Within HISS+SOC, cubic WAl12 (space group Im-3) is found to have a N(E) within ~0.4 eV of EF of 0.257 states/eV per atom.
Within r2SCAN meta-GGA, the orthorhombic SrZn (001) surface (space group Pnma) (12.4 Å thin film) is found to have an electron work function of 2.71 eV.
NiPt3O8 (space group P-3m1) was studied in r²SCAN+rVV10, where its formation enthalpy equals -0.68 eV atom⁻¹.
The (110) surface of Rb2CoO3 (space group Cmce) (7.8 Å film) was studied in r2SCAN meta-GGA (remark: not the ground state), where its magnetization M equals 0.61 μ_B/atom.
As substituting for S in Cd3O2S (space group Cc) (1 in 6) was studied in r2SCAN meta-GGA, where its M_tot per cell equals 1 μB and its largest atomic spin magnetic moment equals 0.385 μB.
Sr4Pd4Au4As4BiSb3 (space group I4mm) was studied in v2-sregTM, where its N(E) within ~0.4 eV of EF equals 0.422 states/eV per atom.
The (11-20) surface of InGa3N2Sb2 (space group R3m) (9.5 Å film) was studied in DFT (PBEsol), where its surface formation energy equals 0.05 J/m².
Within r2SCAN meta-GGA, the orthorhombic MgY3Ir3Zn2 (010) surface (space group Amm2) (18.3 Å thin film) is found to have a calculated band-gap energy of 0.00 eV.
An As-on-Mn substitution in L21 MnCo2Si (1 out of 8) was studied in AM05 (remark: doubtful: it includes the strain energy of another functional's geometry), where its energy of substitution equals 1.06 eV.
Within r2SCAN meta-GGA, a W-on-Sn substitution in hexagonal Cu3Sn (space group P63/mmc) (dopant: W, 16.7%) is found to have a N(E) within ~0.4 eV of EF of 0.342 states/eV per atom.
The (001) surface of NpS (space group Fm-3m) (5.4 Å film) was studied in r2SCAN meta-GGA, where its electron work function equals 2.70 eV.
the orthorhombic RbNa2AuO2 (100) surface (space group Pnnm) (11.2 Å thin film) was studied in DFT-LDA (remark: doubtful: it includes the strain energy of another functional's geometry), where its surface formation energy equals 0.59 J/m².
the rhombohedral In3Ga2As2Sb3 (11-20) surface (space group R3m) (6.6 Å thin film) was studied in r2SCAN meta-GGA, where its surface formation energy equals 0.53 J/m².
Within HSE06 hybrid DFT, Zn substituting for Al in NiCuAl2 (space group Fm-3m) (1 in 16) is found to have a N(E) within ~0.4 eV of EF of 0.193 states/eV per atom.
Within DFT (PBEsol), Ag2HgGeS4 (space group I-4) is found to have a hole effective mass mh* harmonically averaged over directions of 0.738 m_0.
the monoclinic Ta4CN (010) surface (space group C2/m) (4.6 Å thin film) was studied in HSE06 hybrid DFT, where its electron work function equals 3.60 eV.
Within DFT (PBEsol), the (11-20) surface of Ti2InN (space group R3m) (4.6 Å film) is found to have a N(E) within ~0.2 eV of EF of 0.582 states/eV per atom.
A B-on-C substitution in trigonal TaMoC2 (space group P-3m1) (1 out of 18) was studied in r2SCAN meta-GGA, where its lattice constant a equals 3.030 angstrom, its c equals 5.618 angstrom, its average nearest-neighbor distance at the 6-coordinate dopant site equals 2.277 angstrom and its relative change in volume per atom equals 0.713 %.
Within DFT (PBEsol), a Hf-on-U substitution in hexagonal U3O8 (dopant: Hf, 11.1%) is found to have a lattice constant a of 6.701 angstrom, a c of 4.101 angstrom, an average nearest-neighbor distance at the 6-coordinate dopant site of 2.126 angstrom and a relative change in volume per atom of -1.626 %.
A neutral Co-site vacancy (next to 8 Co and 4 Pd) in tetragonal Co5Pd3 (space group I4/mmm) (Pd-rich limit, 32-atom supercell) was studied in GAM (remark: doubtful: it includes the strain energy of another functional's geometry), where its ΔEf equals 2.22 eV.
Within HSE06 hybrid DFT, trigonal HfPdNiAl (space group P-3m1) (remark: doubtful: it includes the strain energy of another functional's geometry) is found to have a formation enthalpy of -0.81 eV atom⁻¹.
hexagonal Mn6Co6WGe5 (space group P-62m) (mid pair) was studied in HSE06 hybrid DFT, where its N(E) within ~0.4 eV of EF equals 0.292 states/eV per atom, its near-EF spin polarization equals -19.12 % and its largest atomic spin magnetic moment equals 3.779 μB.
A (001) film of RuInO4 (about 8 Å thick (on the ordered crystal's own axes), with Se for the outermost O) was studied in DFT (PBEsol), where its electron work function equals 5.28 eV.
Within DFT-LDA, a neutral Cd-site vacancy in tetragonal Mg2CdZnO4 (space group P4/mmm) (supercell of 32 atoms) (remark: doubtful: the moment doesn't fit the electron count, so bands are partly filled on this k-mesh) is found to have a M_tot per cell of 0.895 μB and a largest atomic spin magnetic moment of 0.134 μB.
Within DFT (PBEsol), a Sn-on-Sb substitution (next to 4 Al) in rhombohedral InAl3P2Sb2 (space group R3m) (1 out of 8) (remark: doubtful: the moment doesn't fit the electron count, so bands are partly filled on this k-mesh) is found to have a M_tot per cell of 0.556 μB and a largest atomic spin magnetic moment of 0.082 μB.
tetragonal PtAu2Cu4 (space group I4/mmm) was studied in HISS, where its N(E) within ~0.4 eV of EF equals 0.216 states/eV per atom.
Within HSE06+D3, a Cl-on-N substitution (site 2 of 2) in orthorhombic AgC4N3 (space group Ima2) (1 out of 12) is found to have a calculated maximum gap around the Fermi energy of 3.030 eV and a calculated occupied-unoccupied gap of 3.030 eV.
Within rVV10, an Au-on-Ag substitution (11-fold site) in monoclinic La2Ag3Cu2 (space group C2/m) (1 out of 12) (remark: doubtful: it includes the strain energy of another functional's geometry) is found to have an energy of substitution of -0.78 eV.
A neutral Ag vacancy in Ru6IrAg (space group P4/mmm) (32-atom cell) was studied in optPBE-vdW, where its N(E) within ~0.4 eV of EF equals 1.283 states/eV per atom.
A neutral Ba-site vacancy (site 2 of 3) in trigonal Ba3MgTaNbO9 (space group P3m1) (supercell of 30 atoms) was studied in r2SCAN meta-GGA, where its mean radial displacement of the defect's first coordination shell (positive outward) equals 0.029 angstrom and its largest atomic shift in the host crystal equals 0.094 angstrom.
In3GaAl2Te6 (space group Cm) was studied in r²SCAN+D3(BJ), where its conduction-band effective mass equals 0.27 m_0.
Within HSE06 hybrid DFT, a neutral H interstitial defect in tetragonal VPd5Au2 (space group I4/mmm) (32 atoms per supercell, pure elements as reference) (remark: doubtful: it includes the strain energy of another functional's geometry) is found to have a ΔEf of -3.01 eV.